Formula & Space group & Functional & Result \\
\hline
MgPt5P & P4/mmm & PBEsol+SOC & ħω_p 3.8 eV; rms electron speed at E$_F$ 0.44 ×10⁶ m/s; N_↑(E$_F$) + N_↓(E$_F$) 0.45 per eV per atom; λ$_e$-ph 0.25; electron-phonon coupling parameter for transport 0.26; energy below which phonons contribute 50% of the transport coupling constant λ$_{tr}$ 12 meV \\
Hf$_2$Pd & I4/mmm & r²SCAN & ħω_p 4.8 eV; rms electron speed at E$_F$ 0.55 ×10⁶ m/s; logarithmic average phonon frequency ω$_{log}$ 11 meV; ħω̄_2 13 meV; Eliashberg function moment 2∫ω α²F(ω) dω 57 meV²; phonon energy at 50% of the integrated e-ph coupling strength λ 11 meV \\
BaRuIrGe2 & I-4m2 & r²SCAN & ħω_p 3.5 eV; rms electron speed at E$_F$ 0.52 ×10⁶ m/s; N_↑(E$_F$) + N_↓(E$_F$) 0.36 per eV per atom; λ$_e$-ph 0.26; electron-phonon coupling parameter for transport 0.26; energy below which phonons contribute 50% of the transport coupling constant λ$_{tr}$ 12 meV \\
Ta4CoP & P4/mcc & PBEsol+SOC & Drude plasma frequency in the a direction 1.5 eV; ħω_p,c 1.6 eV \\
Ni$_2$SnY$_2$ & Immm & PBEsol+SOC & Drude plasma frequency in the a direction 3.9 eV; b-axis plasma energy 3.0 eV; ħω_p,c 3.8 eV \\
Hf2Si & I4/mcm & PBEsol+SOC & Drude plasma frequency in the a direction 2.8 eV; ħω_p,c 4.7 eV \\
CaPt$_2$Sc & P4/mmm & PBEsol+SOC & ħω_p 6.0 eV; rms electron speed at E$_F$ 0.72 ×10⁶ m/s; N_↑(E$_F$) + N_↓(E$_F$) 0.50 per eV per atom; λ$_e$-ph 0.26; electron-phonon coupling parameter for transport 0.30; energy below which phonons contribute 50% of the transport coupling constant λ$_{tr}$ 8.0 meV \\
Ga$_3$Ti$_2$Zn & Cmmm & r²SCAN & ħω_p 4.5 eV; rms electron speed at E$_F$ 0.52 ×10⁶ m/s; N_↑(E$_F$) + N_↓(E$_F$) 0.42 per eV per atom; λ$_e$-ph 0.25; electron-phonon coupling parameter for transport 0.27; energy below which phonons contribute 50% of the transport coupling constant λ$_{tr}$ 22 meV \\